First-principles data

## Ba₃Br₅Cl (space group C2/c, No. 15)
r2SCAN + spin-orbit coupling results
valence spin splitting: 0.00 meV
valence spin splitting coefficient α: 0.00 eV Å
conduction spin splitting: 0.00 meV
conduction spin splitting coefficient α: 0.00 eV Å

## iridium(III) bromide (space group P3̄1m, No. 162)
r2SCAN + spin-orbit coupling results
valence spin splitting: 0.00 meV
valence spin splitting coefficient α: 0.00 eV Å
conduction spin splitting: 0.00 meV
conduction spin splitting coefficient α: 0.00 eV Å

## tin(II) iodide (space group C2/m, No. 12)
r2SCAN + spin-orbit coupling results
valence spin splitting: 0.00 meV
valence spin splitting coefficient α: 0.00 eV Å
conduction spin splitting: 0.00 meV
conduction spin splitting coefficient α: 0.00 eV Å

## GeS (space group P63mc)
r2SCAN + spin-orbit coupling results
valence spin splitting: 8 meV
valence spin splitting coefficient α: 0.08 eV Å
conduction spin splitting: 30 meV

## aluminum fluoride (space group Im3̄, No. 204)
r2SCAN + spin-orbit coupling results
valence spin splitting: 0.00 meV
valence spin splitting coefficient α: 0.00 eV Å
conduction spin splitting: 0.00 meV
conduction spin splitting coefficient α: 0.00 eV Å

## CaP₂ (space group P2₁/c, No. 14)
r2SCAN + spin-orbit coupling results
valence spin splitting: 0.00 meV
valence spin splitting coefficient α: 0.00 eV Å
conduction spin splitting: 0.00 meV
conduction spin splitting coefficient α: 0.00 eV Å

## C₁₆H₁₄I₂N₂ (space group P2₁/c, No. 14)
r2SCAN + spin-orbit coupling results
valence spin splitting: 0.00 meV
valence spin splitting coefficient α: 0.00 eV Å
conduction spin splitting: 0.00 meV
conduction spin splitting coefficient α: 0.00 eV Å

## magnesium sulfide (space group P4₂/mnm, No. 136)
r2SCAN + spin-orbit coupling results
valence spin splitting: 0.00 meV
valence spin splitting coefficient α: 0.00 eV Å
conduction spin splitting: 0.00 meV
conduction spin splitting coefficient α: 0.00 eV Å

## half-Heusler TaIrSn
r2SCAN + spin-orbit coupling results
valence spin splitting: 77 meV
valence spin splitting coefficient α: 0.40 eV Å
conduction spin splitting: 0.00 meV

## La₇PCl₁₂ (space group R3̄, No. 148)
r2SCAN + spin-orbit coupling results
valence spin splitting: 0.00 meV
valence spin splitting coefficient α: 0.00 eV Å
conduction spin splitting: 0.00 meV
conduction spin splitting coefficient α: 0.00 eV Å

## K₂BaThO₄ (space group P2/m, No. 10)
r2SCAN + spin-orbit coupling results
valence spin splitting: 0.00 meV
valence spin splitting coefficient α: 0.00 eV Å
conduction spin splitting: 0.00 meV
conduction spin splitting coefficient α: 0.00 eV Å

## Cs4YF7 (space group C2/m)
r2SCAN + spin-orbit coupling results
valence spin splitting: 0.00 meV
valence spin splitting coefficient α: 0.00 eV Å
conduction spin splitting: 0.00 meV
conduction spin splitting coefficient α: 0.00 eV Å